{"compound": "η-Ti3N2 (11-20)", "system": "d_slab = 4.5 Å", "method": "GGA-PBEsol", "work function φ [eV]": 3.18}
{"compound": "SnZrHf (100)", "space_group": "P4/nmm, #129", "system": "d_slab = 4.1 Å", "method": "r2SCAN meta-GGA", "work function φ [eV]": 3.73}
{"compound": "Ga2Hf (010)", "space_group": "Cmmm, #65", "system": "d_slab = 12.7 Å", "method": "GGA-PBEsol", "work function φ [eV]": 4.01}
{"compound": "vanadium monoxide (100)", "space_group": "P4/nmm, #129", "system": "d_slab = 4.2 Å", "method": "WC", "work function φ [eV]": 3.37}